{"formula": "monoclinic CSi3", "sg": "Cm", "xc": "r²SCAN", "mean density of states in a window of roughly ±0.4 eV centred on E_F [states/eV per atom]": 0.085, "highest zone-center phonon frequency of the computed cell [cm-1]": 738.1}